{"compound": "RbLiPbO3", "space_group": "P2_1/m", "method": "DFT-r2SCAN", "formation enthalpy [eV per atom]": -1.47}
{"compound": "Ba4As2Cl", "space_group": "R-3m", "method": "r²SCAN+rVV10", "formation enthalpy [eV per atom]": -1.62}
{"compound": "Y2Ta4Al3N3", "space_group": "C2/c", "method": "DFT-r2SCAN", "formation enthalpy [eV per atom]": -0.94}
{"compound": "BaPd(IO3)4", "space_group": "P1", "method": "DFT-r2SCAN", "formation enthalpy [eV per atom]": -0.73}
{"compound": "Rb4U3PuS12", "space_group": "Im-3m", "method": "r²SCAN+rVV10", "formation enthalpy [eV per atom]": -1.59}
{"compound": "Cu4TiTe4", "space_group": "I-42m", "method": "DFT-r2SCAN", "formation enthalpy [eV per atom]": -0.35}
{"compound": "NaBa2AgH6", "space_group": "Fm-3m", "method": "DFT-r2SCAN", "formation enthalpy [eV per atom]": -0.39}
{"compound": "ZrCuP", "space_group": "P4/nmm", "method": "DFT-r2SCAN", "formation enthalpy [eV per atom]": -0.92}
{"compound": "Pm2ScRhO6", "space_group": "P2_1/c", "method": "DFT-r2SCAN", "formation enthalpy [eV per atom]": -3.09}
{"compound": "ordered NbW0.5Mo0.5", "space_group": "F-43m", "method": "DFT-r2SCAN", "formation enthalpy [eV per atom]": -0.07}
{"compound": "LaRu2GeN", "space_group": "Cmcm", "method": "DFT-r2SCAN", "formation enthalpy [eV per atom]": -0.71}
{"compound": "KLiMnN2", "space_group": "C2/m", "method": "DFT-r2SCAN", "formation enthalpy [eV per atom]": -0.46}